Simulation summary

Task: estimate the SevenNet-0 (machine-learned potential) result for RuWO5 [I4mm] (remark: without LO-TO splitting).
Answer: highest Γ-point phonon frequency 945 1/cm